Calculated properties

* clean (110) face of SnO$_2$ in the rutile structure, Si atom (in C3H9Si; bonded to 3 C, and to O of the surface) of reacted SiMe3Cl (split into C3H9Si (on O) and Cl (on Sn)), areal coverage of 0.78 per square nanometer: r2SCAN+rVV10 (remark: other products may be lower) shortest Si–C bond 1.85 angstrom, maximum bond distance r$_{max}$(Si–C) 1.88 angstrom, d(Si–O_surf) 1.71 angstrom, vertical distance above the highest heavy atom of the adsorbate-free surface 1.7 angstrom
* fluorinated (111) surface of cubic bixbyite Y$_2$O$_3$ with 3.1 bridging F atoms per nm², Si atom (in C3H9Si; bonded to 3 C, and to O of the surface) of reacted SiMe3Cl (split into C3H9Si (on O) and Cl (on Y)), areal coverage of 0.52 per square nanometer: r2SCAN+rVV10 (remark: other products may be lower) shortest Si–C bond 1.85 angstrom, maximum bond distance r$_{max}$(Si–C) 1.87 angstrom, d(Si–O_surf) 1.67 angstrom, vertical distance above the highest heavy atom of the adsorbate-free surface 1.5 angstrom